{"compound": "Li5Rh6Ni2C4", "space_group": "Cmmm, No. 65", "method": "PBE", "net magnetization [μB/atom]": 0.0}